DFT results

HSE predicts that double perovskite IrMgLa2O6 has a calculated minimum direct band gap of 1.58 eV.
r2SCAN+rVV10 predicts that TiZnCs2Se4 (Fddd, orthorhombic) has a ρ of 4.36 g/cm3, an energy above the convex hull of competing phases of -18 meV per atom and an atomisation energy per atom of 3.73 eV/atom.
When TiP (hexagonal, P63/mmc) is measured, the density is 4.08 g/cm³ (298 K). r²SCAN predicts that TiP (R-3m) (no spin) has a ρ of 4.20 g/cm3, an atomisation energy per atom of 5.32 eV/atom and a density of states at the Fermi level of 0.717 per eV per atom.
r²SCAN predicts that V9Ru3Au4 (P4mm) has a magnetic moment of 0.00 μB per atom.
r²SCAN predicts that SnAlPtPdNiHf3Sb (Cm, monoclinic) has an atomic volume of 19.9 A^3/atom.
r²SCAN gives ScTiRu4AlSi (P4/mmm) an rms group velocity of electrons at the Fermi energy of 3.48 10⁵ m/s, a Drude plasma frequency for E ∥ a of 4.34 eV, a plasma frequency ωp along b of 4.34 eV and an intraband plasma frequency for c-axis polarisation of 4.28 eV.
HSE gives W2In3Se7 (P-6, hexagonal) a calculated energy gap of 1.66 eV.
r²SCAN gives Ho6Ni13Ga3 (Cmcm) an atomic volume of 15.3 A^3/atom.
HSE predicts that TaGaO4 (I41md, tetragonal) has a calculated minimum direct band gap of 4.07 eV, a ρ of 8.04 g/cm3 and an energy above the convex hull of competing phases of 45 meV per atom.
r²SCAN gives Ni6GeP2 (P-62m) a ρ of 7.96 g/cm3, an energy above the convex hull of competing phases of 51 meV per atom, an atomisation energy per atom of 4.69 eV/atom and a density of states at the Fermi level of 0.56 per eV per atom.
r²SCAN gives Co5Fe4 (I4/mmm, tetragonal) a ρ of 8.41 g/cm3, an energy above the convex hull of competing phases of 51 meV per atom, an atomisation energy per atom of 4.84 eV/atom and a density of states at the Fermi level of 0.60 per eV per atom.
r²SCAN predicts that Pd13Rh2Y5 (P4/mmm, tetragonal) has an atomic volume of 17.1 A^3/atom.